DFT results

Formula  Case  Functional  Remark  Result
Co at the Ir/α-Al2O3 coincidence phase boundary, (111) plane of Ir against the Al-terminated (0001) plane of α-Al2O3  solute coverage 1 atom per 0.77 nm², 3:1 coincidence cell, 30° rotation, Al2O3 strained -1.1% and -1.1%  RPBE  not checked against measurements; an idealized interface, with no sites tried inside the Al2O3; the cell's two interfaces act on each other across the thin layer  minimum segregation energy over all sites, relative to a substitutional site in bulk Ir (negative if bound) -0.33 eV
Mo in the Σ5 (001) twist grain boundary of FCC Ir  Γ = 1/0.74 atoms/nm²  RPBE  the same calculation in r2SCAN missed its lab check  minimum segregation energy over all sites, relative to a substitutional site in bulk Ir (negative if bound) -0.18 eV
Si segregated to the coincidence interface between Ir(111) and Ti(0001)  solute replaces Ir, solute–interface distance 1.2 Å, concentration 1 atom per 1.02 nm², surface meshes matched 16:13, azimuthal rotation 13.9°, epitaxial strains in Ti of 2.7% and 2.7%  DFT (r2SCAN)  not checked against measurements; an idealized interface, with no sites tried inside the Ti; the interface's composition is only metastable; a lower structure may exist  solute segregation energy, referenced to a substitutional site in bulk Ir (negative values favour segregation) -0.18 eV
Ti at the Ir(111)/TiN(001) coincidence interface  solute on the most compressed Ir site, one per 1.02 nm², 16:11 cell match, 4.3° rotation, TiN strain 3.6% and 0.3%  DFT (r2SCAN)  not checked against measurements; an idealized interface, with no sites tried inside the TiN  solute segregation energy, referenced to a substitutional site in bulk Ir (negative values favour segregation) -0.04 eV
manganese at the coincidence-lattice interface of iridium (111) with the tantalum-terminated (0001) face of WC-type TaN  solute coverage 1 atom per 1.02 nm², 16:13 coincidence cell, 13.9° rotation, TaN strained 2.7% and 2.7%  DFT-PBEsol  not checked against measurements; an idealized interface, with no sites tried inside the TaN  minimum segregation energy over all sites, relative to a substitutional site in bulk Ir (negative if bound) 0.06 eV